With r²SCAN, we obtain for Mg2Zn3S4Se [#44] an energy of formation of -1.21 eV per atom.
Calculations on ScSn [#63] with PET-OMat-S (machine-learned potential) (remark: without LO-TO splitting) yield a top optical phonon of 224 cm⁻¹.
In experiments on InSe (phase not stated), the formation enthalpy is -118 kJ/mol (298.15 K). Calculations on indium monoselenide [#216] with HSE06+D3(BJ) (remark: doubtful: it includes the strain energy of another functional's geometry) yield an energy of formation of -0.20 eV per atom.
Calculations on ordered SnSe0.75Te0.25 [#166] (biaxially strained by -0.75% in the (0001) plane) with r²SCAN yield a lowest optical phonon at the zone centre (negative if imaginary) of -49.93 cm⁻¹.
With HSE06+D3, we obtain for CO2 [Pnma] (at 2 GPa) a calculated band gap of 8.54 eV.
Calculations on barium thiosilicate [#11] (cell parameters taken from Sr2SiS4) with MVS yield a calculated band gap of 3.52 eV.
With optB88-vdW, we obtain for BaAlNiGe2 [#22] a density of states within about 0.4 eV of the Fermi level of 0.361 states/eV per atom.
With HSE06, we obtain for hexagonal-diamond Ge [P63/mmc] (+4.5% shear strain between [0001] and [11-20]) a calculated band gap of 0.21 eV.